Computed values

At the r2SCAN+rVV10 with spin–orbit coupling level, an adatom of Co on free-standing monolayer phosphorene (remark: the same atoms are lower as another defect; such values missed their lab check) shows a transition level above valence band (+1/0) of 0.28 eV, a transition level below conduction band (+1/0) of 0.75 eV, a transition level relative to the vacuum level (+1/0) of -4.92 eV, a transition level above valence band (0/-1) of 1.34 eV, a transition level below conduction band (0/-1) of -0.31 eV and a transition level relative to the vacuum level (0/-1) of -3.86 eV.
At the PBE0-D3(BJ)/SMD//B3LYP-D4 with no outer waters and a literature proton hydration energy level, the aqueous equilibrium [MoO(O2)2(OH)]⁻ ⇌ [MoO2(O2)2]²⁻ + H⁺ (ligand, in any protonation state: peroxide) (remark: the same calculation in ωB97M-V/SMD missed its lab check; the method's mean absolute error on like measurements is 4.1 log units) shows a pKa at 25 °C of 13.5.